Calculated properties

r2SCAN predicts that PdMgCa [Pnma] has a share of sunlight that a flat surface absorbs of 30 %, a plasmonic quality −ε1/ε2 at 350 nm of 0.63, a reflectance at 350 nm of 49 %, a transmittance of daylight through a film 10 nm thick of 40 % and a contrast of the reflectance between polarisations at 350 nm of 2 points.
PBE predicts that FeTi2C [I4mm] (wavelength: 450, thickness: 10) has a share of sunlight that a flat surface absorbs of 39 %, a transmittance of daylight through a film 10 nm thick of 14 %, a width of the hyperbolic range of photon energy of 0.00 eV and a contrast of the reflectance between polarisations at 450 nm of 10 points.
r2SCAN+rVV10 gives CuMg2 [Fddd] a share of sunlight that a flat surface absorbs of 16 %, a plasmonic quality −ε1/ε2 at 633 nm of 2.30 and a reflectance at 633 nm of 87 %.
r2SCAN predicts that HgMgLi [P6_3/mmc] has a share of sunlight that a flat surface absorbs of 17 %, a plasmonic quality −ε1/ε2 at 800 nm of 1.41, a reflectance at 800 nm of 83 %, a transmittance of daylight through a film 10 nm thick of 29 %, a contrast of the reflectance between polarisations at 800 nm of 2 points and a ratio of the second-greatest to the greatest of the three principal plasma energies of 1.
r2SCAN predicts that AlMgSi [Pnma] has a share of sunlight that a flat surface absorbs of 33 %, a plasmonic quality −ε1/ε2 at 300 nm of 1.34, a reflectance at 300 nm of 75 %, a transmittance of daylight through a film 10 nm thick of 18 %, a contrast of the reflectance between polarisations at 300 nm of 4 points and a ratio of the second-greatest to the greatest of the three principal plasma energies of 0.88.
r2SCAN gives Sn2In3Sr [Cmmm] a share of sunlight that a flat surface absorbs of 22 %, a plasmonic quality −ε1/ε2 at 633 nm of 1.08, a reflectance at 633 nm of 78 % and a transmittance of daylight through a film 10 nm thick of 18 %.
r2SCAN predicts that Lu2CoBe2B6 [Cmmm] has a share of sunlight that a flat surface absorbs of 45 %, a plasmonic quality −ε1/ε2 at 633 nm of 0.11 and a reflectance at 633 nm of 52 %.
r2SCAN gives CdPt2Ca2 [Immm] a share of sunlight that a flat surface absorbs of 45 %, a plasmonic quality −ε1/ε2 at 633 nm of 0.00, a reflectance at 633 nm of 43 %, a transmittance of daylight through a film 10 nm thick of 35 %, a contrast of the reflectance between polarisations at 633 nm of 19 points and a ratio of the second-greatest to the greatest of the three principal plasma energies of 0.91.